{"compound": "CHCH(CH)O* → CHCHO* + CH* on Ir(100)", "method": "optB88-vdW//rev-vdW-DF2", "remark": "the same calculation in rev-vdW-DF2 missed its lab check", "energy barrier for the surface reaction from the adsorbed initial state [eV]": 0.53}
{"compound": "bare Ag(111) substrate", "system": "ordered monolayer of the phosphonic acid C11H25O4P (R-PO(OH)2 → RPO3H* + ½ H2, R = 11-hydroxyundecyl)", "method": "r2SCAN+rVV10 on rev-vdW-DF2 geometries", "remark": "this kind of calculation missed its lab check", "packing density with the lowest energy per molecule among 3.47, 3.97 and 4.63 [molecules/nm²]": 3.97}
{"compound": "c-indium(III) oxide", "system": "substitutional Au impurity at the In site (Au_In), S6-symmetric In site, neutral, 1e20 defects/cm³", "method": "PBEsol (partly with r2SCAN force constants) + T-matrix and Boltzmann transport", "remark": "the same calculation in r2SCAN missed its lab check", "⟨τph-def⁻¹⟩ at 0.5 THz (IFC perturbation only) [ns⁻¹]": 0.032, "⟨τph-def⁻¹⟩ at 1 THz (IFC perturbation only) [ns⁻¹]": 0.42, "⟨τph-def⁻¹⟩ at 1.5 THz (IFC perturbation only) [ns⁻¹]": 1.8, "⟨τph-def⁻¹⟩ at 2 THz (IFC perturbation only) [ns⁻¹]": 5.8, "⟨τph-def⁻¹⟩ at 3 THz (IFC perturbation only) [ns⁻¹]": 30, "⟨τph-def⁻¹⟩ at 4 THz (IFC perturbation only) [ns⁻¹]": 45}
{"compound": "amorphous In-Ga-O with In:Ga = 1:2", "system": "O atom (bonded to 1 In and 2 Ga; 3.34 Å from the defect) (the higher in coupling of 2 such) at an O vacancy (charge 0; the missing O was bonded to 3 In and 1 Ga; nearest metals In at 1.7 Å, Ga at 2.1 Å, In at 2.3 Å, In at 2.4 Å and Ga at 3.0 Å)", "method": "HSE06 on r2SCAN geometries", "remark": "such values missed their lab check; a learned potential made the glass", "C_Q(¹⁷O) [MHz]": -2.61}